Calculated properties

antiferrodistortive strontium titanium trioxide, nickel substitutional on titanium, defect charge -1, electron spin 1/2, point symmetry ~C1 / r2SCAN on HSE06 geometries (remark: some of the distortion may be the host's own) / total spin population on the Ni atoms 0.91 electrons / total spin population on the O atoms 0.04 electrons / total spin population on the Sr atoms 0.00 electrons / total spin population on the Ti atoms 0.05 electrons